Simulation summary

We ran HSE06 hybrid DFT on the B_Si-Niᵢ associate in Si (charge 0, spin 1/2, about Cs symmetry, nucleus: Si with 4 Si at 2.35 to 2.38 Å, 4.4 Å from the atom with the most spin, mean of 2 alike) (remark: the isotropic part lacks core polarization) and found that its ²⁹Si isotropic hyperfine coupling constant is -8.71 MHz and its ²⁹Si dipolar hyperfine coupling T (A∥ = a_iso + 2T) is -1.22 MHz.
We ran r2SCAN on HSE06 geometries on the Sc_Si-Cᵢ associate in 4H-SiC in P6₃mc (4H polytype, charge -2, spin 1/2, on the quasi-cubic site of Si, about Cs symmetry, nucleus: Si with 4 C at 1.73 to 1.88 Å, 1.73 Å from the atom with the most spin, mean of 2 alike) (remark: the isotropic part lacks core polarization) and found that its ²⁹Si isotropic hyperfine coupling constant is 14.3 MHz and its ²⁹Si dipolar hyperfine coupling T (A∥ = a_iso + 2T) is -1.18 MHz.
When the P_Si-Ti_Si associate in beta-Si₃N₄ (charge -2, spin 1/2, about C1 symmetry, nucleus: Si with 4 N at 1.69 to 1.76 Å, 3.02 Å from the atom with the most spin) is calculated with DD-PBE0 on HSE06 geometries (remark: the isotropic part lacks core polarization), the ²⁹Si isotropic hyperfine coupling constant is -15.7 MHz and the ²⁹Si dipolar hyperfine coupling T (A∥ = a_iso + 2T) is -0.71 MHz.
When the Ga_Si-P_Si associate in α-quartz SiO₂ (charge +1, spin 1/2, about C1 symmetry, nucleus: Si with 4 O at 1.59 to 1.69 Å, 1.69 Å from the atom with the most spin) is calculated with r2SCAN on HSE06 geometries (remark: HSE06, which gave the structure, may spread the hole too far; the isotropic part lacks core polarization), the ²⁹Si isotropic hyperfine coupling constant is 28.7 MHz and the ²⁹Si dipolar hyperfine coupling T (A∥ = a_iso + 2T) is -0.39 MHz.